Formula; Symmetry; Method; Bulk modulus [GPa]
barium strontium bismuth bromide (BaSrBiBr); R3̄m, no. 166; PET-MAD-S 1.6 (machine-learned potential); 25
titanium vanadium aluminum carbide (TiV₅Al₂C₄); P3m1, no. 156; PET-OMAD-S (machine-learned potential); 184
Ti₅Co intermetallic; Cmmm, no. 65; PBEsol; 132
Al₃Ga₂P₂As₃; R3m, no. 160; PET-MAD-S 1.6 (machine-learned potential); 71